First-principles data

When gaseous [LuMe3]2 is calculated with PBE0-D3(BJ), the dipole moment μ is 0.04 D, the HOMO level is -6.46 eV, the theoretical H-L gap is 5.34 eV, the zero-point vibrational correction is 527.4 kJ mol⁻¹, the S° at T = 298 K is 627 J/(mol K) and the strongest infrared absorption peak, harmonic wavenumber is 544 1/cm.
We ran ωB97M-V without VV10//ωB97X-D3(BJ) on gaseous IrF(NH2) (name: amidofluoroiridium) (remark: a ground state's spin is unsure) and found that its molecular dipole moment is 4.02 D.
When gaseous Sb(NH2)3 is calculated with PBE0-D3(BJ), the dipole moment μ is 0.88 D, the HOMO level is -6.65 eV, the theoretical H-L gap is 6.13 eV, the zero-point vibrational correction is 200.8 kJ mol⁻¹, the S° at T = 298 K is 347 J/(mol K) and the strongest infrared absorption peak, harmonic wavenumber is 469 1/cm.
When gaseous [Zn(NCO)2]2 is calculated with PBE0-D3(BJ), the dipole moment μ is 0.01 D, the HOMO level is -8.44 eV, the theoretical H-L gap is 6.74 eV, the zero-point vibrational correction is 143.4 kJ mol⁻¹, the S° at T = 298 K is 556 J/(mol K) and the strongest infrared absorption peak, harmonic wavenumber is 2356 1/cm.
We ran scalar-relativistic r2SCAN on the Kr–I pair (neutral atoms, isolated) (positive sign corresponds to δ+ on I, lowest electronic state obtained) and found that its electric dipole moment μ(r = 3.5 Å) is -0.59 D.
We ran ωB97M-V without VV10//ωB97X-D3(BJ) on gaseous LaMeCl2 (name: dichloro(methyl)lanthanum) and found that its molecular dipole moment is 4.46 D.
We ran scalar-relativistic r2SCAN on an isolated pair of neutral Ar and As atoms (lowest electronic state found, positive if the As end is positive) and found that its electric dipole moment μ(r = 0.5 Å) is -1.07 D, its electric dipole moment μ(r = 0.6 Å) is -1.72 D, its electric dipole moment μ(r = 0.7 Å) is -1.81 D, its electric dipole moment μ(r = 0.8 Å) is -1.90 D, its electric dipole moment μ(r = 0.9 Å) is -3.22 D and its electric dipole moment μ(r = 1 Å) is -3.45 D.
We ran ωB97M-V without VV10//ωB97X-D3(BJ) on gaseous CuF(OH) (name: fluoro(hydroxo)copper) and found that its molecular dipole moment is 2.67 D.
We ran rev-vdW-DF2 on gaseous C20H40Cl2N4Si2 (SMILES CC(C)(C)N1C=CN(C(C)(C)C)[Si]1(Cl)[Si]1(Cl)N(C(C)(C)C)C=CN1C(C)(C)C) (from the crystal with space group P21/c, 4 formula units per primitive cell) and found that its molecular dipole moment is 1.48 D, its mean Si-Cl bond length is 2.134 Å, its mean Si-N bond length is 1.746 Å and its mean Si-Si bond length is 2.385 Å.
When gaseous RuH(SiH3)(cod)(CO)2 (cod: 1,5-cyclooctadiene) is calculated with ωB97X-D3(BJ), the molecular dipole moment is 3.81 D.
When gaseous WO(HCOO)Cl3 is calculated with ωB97X-D3(BJ), the molecular dipole moment is 1.74 D.
We ran PBE0-D3(BJ) on gaseous GaBr2 and found that its dipole moment μ is 1.49 D, its HOMO level is -6.88 eV, its theoretical H-L gap is 2.73 eV, its zero-point vibrational correction is 3.8 kJ mol⁻¹, its S° at T = 298 K is 324 J/(mol K) and its strongest infrared absorption peak, harmonic wavenumber is 308 1/cm.
When the K–Bi pair (neutral atoms, isolated) (positive sign corresponds to δ+ on Bi, lowest electronic state obtained) is calculated with scalar-relativistic r2SCAN, the electric dipole moment μ(r = 0.3 Å) is 3.49 D, the electric dipole moment μ(r = 0.35 Å) is 3.50 D, the electric dipole moment μ(r = 0.4 Å) is 0.39 D, the electric dipole moment μ(r = 0.45 Å) is -2.06 D, the electric dipole moment μ(r = 0.5 Å) is -2.56 D and the electric dipole moment μ(r = 0.6 Å) is -3.67 D.
We ran ωB97X-D3(BJ) on gaseous Ru(C2H5)Cp(CO) and found that its molecular dipole moment is 2.50 D.
We ran rev-vdW-DF2 on gaseous InC4H12NO, the monomer of In2(C2H6NO)2(Me)4 (C2H6NO has SMILES CN(C)[O-]) (from the crystal with space group P21/c, 2 formula units per primitive cell, hypothetical packing copied from the Ga analogue) and found that its molecular dipole moment is 2.30 D and its lowest normal-mode frequency (harmonic) is 35 1/cm.
When an isolated pair of neutral Cu and Ir atoms (lowest electronic state found, positive if the Ir end is positive) is calculated with scalar-relativistic r2SCAN, the electric dipole moment μ(r = 0.35 Å) is -0.03 D, the electric dipole moment μ(r = 0.4 Å) is 1.41 D, the electric dipole moment μ(r = 0.45 Å) is 2.45 D, the electric dipole moment μ(r = 0.5 Å) is 3.34 D, the electric dipole moment μ(r = 0.6 Å) is 3.23 D and the electric dipole moment μ(r = 0.7 Å) is 3.15 D.